Simulation summary

Sc5SiSeS3 (space group Cm) by HSE => theoretical energy gap 0.00 eV